Simulation summary

Q: What does DFT-r2SCAN give for cubic RbNa$_{4}$Ag$_{3}$F$_{12}$ (Im$\bar{3}$)?
A: The Curie temperature is 1.1 K, the mean field temperature is 1.3 K, the Curie Weiss temperature is 1.3 K, the magnon bandwidth is 1.4 meV, the spin wave stiffness is 6.1 meV Å² and the exchange stiffness is 0.02 pJ/m.

Q: What does DFT-r2SCAN give for BaVO3 (Pm-3m)?
A: The Curie temperature is 266 K, the mean field temperature is 656 K and the magnon bandwidth is 794 meV.

Task: estimate the DFT-r2SCAN result for cubic Ba$_{2}$ThIrO$_{6}$ (Fm$\bar{3}$m).
Answer: Curie temperature 213 K, spin wave stiffness 616 meV Å² and exchange stiffness 1.6 pJ/m

Task: estimate the DFT-r2SCAN result for orthorhombic Co$_{2}$ZnIn (Pmmm).
Answer: Curie temperature 356 K, mean field temperature 538 K, Curie Weiss temperature 538 K and magnon bandwidth 347 meV

Q: What does DFT-r2SCAN give for CaCo4Sn4Ge2 (I-42m)?
A: The Curie temperature is 6.2 K, the mean field temperature is 7.1 K and the Curie Weiss temperature is 7.1 K.

Task: estimate the r2SCAN+U result for cubic Mg$_{6}$VO$_{8}$ (Fm$\bar{3}$m).
Answer: Curie temperature 1.4 K, mean field temperature 2.0 K, Curie Weiss temperature 2.0 K, magnon bandwidth 2.7 meV, spin wave stiffness 4.1 meV Å² and exchange stiffness 0.01 pJ/m

Task: estimate the DFT-r2SCAN result for trigonal BiFeSbO$_{6}$ (P312).
Answer: Curie temperature 179 K, mean field temperature 271 K and Curie Weiss temperature 271 K

Q: What does r2SCAN+U give for cubic K$_{2}$LiEuI$_{6}$ (Fm$\bar{3}$m)?
A: The Curie temperature is 9.3 K, the mean field temperature is 12 K, the Curie Weiss temperature is 12 K and the magnon bandwidth is 1.9 meV.

Q: What does DFT-r2SCAN give for La3Mg2Ag (P4/mmm)?
A: The Curie temperature is 23 K, the mean field temperature is 32 K, the Curie Weiss temperature is 5.4 K and the magnon bandwidth is 167 meV.

Q: What does DFT-r2SCAN give for monoclinic CsV$_{2}$Cl$_{6}$ (C2/m)?
A: The Curie temperature is 50 K, the mean field temperature is 126 K, the Curie Weiss temperature is 126 K, the magnon bandwidth is 50 meV, the spin wave stiffness is 25 meV Å² and the exchange stiffness is 0.19 pJ/m.

Q: What does DFT-r2SCAN give for Zr12Co6Sb (Im-3)?
A: The Curie temperature is 13 K.

Q: What does DFT-r2SCAN give for orthorhombic V$_{2}$CrGe$_{6}$ (C222)?
A: The Curie temperature is 295 K, the mean field temperature is 391 K, the Curie Weiss temperature is 391 K and the magnon bandwidth is 208 meV.

Task: estimate the r2SCAN+U result for trigonal Eu$_{3}$P$_{6}$O$_{6}$N$_{8}$ (P$\bar{3}$).
Answer: Curie temperature 0.45 K, mean field temperature 0.73 K, Curie Weiss temperature 0.72 K and magnon bandwidth 0.12 meV

Task: estimate the DFT-r2SCAN result for trigonal Rb$_{3}$Ag$_{2}$FeCl$_{9}$ (P$\bar{3}$m1).
Answer: Curie temperature 182 K, mean field temperature 201 K, Curie Weiss temperature 201 K and magnon bandwidth 35 meV

Q: What does r2SCAN+U give for trigonal Eu$_{3}$Co$_{2}$H$_{12}$ (P$\bar{3}$m1)?
A: The Curie temperature is 23 K, the mean field temperature is 33 K, the Curie Weiss temperature is 32 K, the magnon bandwidth is 4.5 meV, the spin wave stiffness is 6.2 meV Å² and the exchange stiffness is 0.31 pJ/m.

Q: What does DFT-r2SCAN give for trigonal CaSnRuO$_{6}$ (P$\bar{3}$1c)?
A: The Curie temperature is 178 K, the spin wave stiffness is 169 meV Å² and the exchange stiffness is 1.1 pJ/m.